Computed values

SnCu2K2Te4 in Ibam, no. 72
functional: r2SCAN+rVV10
theoretical density: 4.98 g/cm^3
ΔE vs. competing phases: 45 meV atom⁻¹
atomisation energy per atom: 3.16 eV atom⁻¹

Ni4SrO8 in R-3m, no. 166
functional: DFT (r2SCAN)
theoretical density: 4.52 g/cm^3
ΔE vs. competing phases: -12 meV atom⁻¹
atomisation energy per atom: 4.70 eV atom⁻¹

Rb2AgAu3I8 in C2/c
functional: r2SCAN+rVV10
theoretical density: 6.18 g/cm^3
ΔE vs. competing phases: -9 meV atom⁻¹
atomisation energy per atom: 2.59 eV atom⁻¹

AlFe2 in P-3m1, no. 164
functional: DFT (r2SCAN)
theoretical density: 6.26 g/cm^3
atomisation energy per atom: 4.44 eV atom⁻¹
Fermi-level density of states: 0.938 per eV per atom

Er5Si3 in P63/mcm, no. 193
functional: DFT (r2SCAN)
theoretical density: 8.12 g/cm^3
ΔE vs. competing phases: -57 meV atom⁻¹
Fermi-level density of states: 0.47 per eV per atom
experiment: density = 8.267 g/cm³ (X-ray)

Bi3Sr5 in P63/mcm, no. 193
functional: DFT (r2SCAN)
theoretical density: 5.72 g/cm^3
ΔE vs. competing phases: -35 meV atom⁻¹
atomisation energy per atom: 3.06 eV atom⁻¹
Fermi-level density of states: 0.06 per eV per atom
experiment: density = 5.77 g/cm³ (Mn5Si3 type, X-ray diffraction)

α-Zn2BaAs2 in Pnma, no. 62
functional: r2SCAN+rVV10
theoretical density: 6.09 g/cm^3
ΔE vs. competing phases: -121 meV atom⁻¹
atomisation energy per atom: 3.19 eV atom⁻¹

Ga2Rh3Ca in P6/mmm, no. 191
functional: DFT (r2SCAN)
theoretical density: 7.91 g/cm^3
ΔE vs. competing phases: 3 meV atom⁻¹
atomisation energy per atom: 4.71 eV atom⁻¹
Fermi-level density of states: 0.50 per eV per atom

hcp platinum in P63/mmc, no. 194, NM calculation
functional: DFT (r2SCAN)
theoretical density: 21.02 g/cm^3
atomisation energy per atom: 5.62 eV atom⁻¹
Fermi-level density of states: 1.564 per eV per atom
experiment: Pt (fcc, Fm-3m): cohesive energy = 5.85 eV per atom; Pt (native platinum, Fm-3m): density = 21.5 g/cm³

InNaSi2O6 pyroxene
functional: DFT (r2SCAN)
theoretical density: 4.13 g/cm^3
ΔE vs. competing phases: -23 meV atom⁻¹
atomisation energy per atom: 5.62 eV atom⁻¹
experiment: density = 4.13 g/cm³ (pyroxene, calculated from X-ray cell)

Pb2Sb2Te5 in P-3m1, no. 164
functional: r2SCAN+rVV10
theoretical density: 7.16 g/cm^3
ΔE vs. competing phases: 10 meV atom⁻¹
atomisation energy per atom: 2.98 eV atom⁻¹

Ga2Zn3Cu4 in P4/mmm, no. 123
functional: r2SCAN+rVV10
theoretical density: 8.22 g/cm^3
ΔE vs. competing phases: 23 meV atom⁻¹
atomisation energy per atom: 3.17 eV atom⁻¹
Fermi-level density of states: 0.23 per eV per atom

Sn16Zn16As24N8Cl in P2, no. 3, NM calculation
functional: DFT (r2SCAN)
theoretical density: 5.73 g/cm^3
atomisation energy per atom: 2.93 eV atom⁻¹
Fermi-level density of states: 0.087 per eV per atom

pyrochlore lanthanum dititanate
functional: DFT (r2SCAN)
theoretical density: 5.69 g/cm^3
ΔE vs. competing phases: 62 meV atom⁻¹
atomisation energy per atom: 6.95 eV atom⁻¹
experiment: La2Ti2O7 (monoclinic layered perovskite, P21): density = 5.78 g/cm³ (theoretical density from unit cell)

Cu3Hf in Pm-3m, no. 221
functional: DFT (r2SCAN)
theoretical density: 10.64 g/cm^3
atomisation energy per atom: 4.41 eV atom⁻¹
Fermi-level density of states: 0.881 per eV per atom

Mg2BaLi4 in I4/mmm, no. 139
functional: r2SCAN+rVV10
theoretical density: 1.92 g/cm^3
ΔE vs. competing phases: 22 meV atom⁻¹
atomisation energy per atom: 1.79 eV atom⁻¹
Fermi-level density of states: 0.65 per eV per atom